First-principles data

Within LDA, intermetallic MnNi3Ga (space group No. 15) (remark: doubtful: it includes the strain energy of another functional's geometry) is found to have a heat of formation of -0.3 eV atom⁻¹.
Within r²SCAN, a neutral Ni vacancy (V_Ni) (9-fold site) in hafnium nickel silicide Hf3Ni4Si2 (space group No. 157) (27-atom cell) is found to have a mean radial displacement of the defect's first coordination shell (positive outward) of -0.057 Å and a maximum host-atom displacement of 0.276 Å.
an intermetallic Pt2AgGa2(100) slab (space group No. 127) (7.4 Å film) was studied in r²SCAN, where its density of states within about 0.2 eV of the Fermi energy equals 0.306 states/eV per atom.
Within r²SCAN, a (110) film of Y2RuCo (about 7 Å thick, with Pt for the outermost Co) (remark: doubtful) is found to have a spin polarization near the Fermi level of -8.26 %.